Calculated properties

clean Ru(0001) surface versus an a-SiO2 surface with 4.1 OH groups per nm², initial uptake of (ethylcyclopentadienyl)(pyrrolyl)ruthenium after the inhibitor acetylacetone (enol) (100 Pa; a full layer wherever it stays), precursor at 10 Pa | transition-state theory on rev-vdW-DF2//r²SCAN+rVV10 (no better than guessing on published processes) (remark: this method missed its lab check on sticking probabilities; first steps on ideal surfaces, not a film's selectivity; one patch of a glass that a learned potential made; the slab has a lower form; this approach missed its lab check on selectivity; uptake on Ru(0001) is rough; uptake on SiO2 is rough) | lg of the substrate-to-substrate uptake rate ratio, Ru(0001) divided by SiO2, T = 250 °C: -10.8 | lg of the substrate-to-substrate uptake rate ratio, Ru(0001) divided by SiO2, T = 350 °C: -9.9